[rVV10] Ga4 S3 Se1 (Cm): bulk modulus B = 34 GPa
[HSE06] Ga2 Mg6 Mn1 (10-10) (P-62m), 20.8-Å-thick slab (remark: not the ground state): theoretical band gap = 0.0 eV
[TASK] Cu1 In1 S3 Sr1 (010) (P21/m), 7.8-Å-thick slab: theoretical lowest direct band-gap energy E_dir = 2.411 eV
[r²SCAN-L] Cu1 Hf1 Si2 (100) (P4/nmm), 5.5-Å-thick slab (remark: doubtful: it includes the strain energy of another functional's geometry): specific surface energy = 2.0 J/m2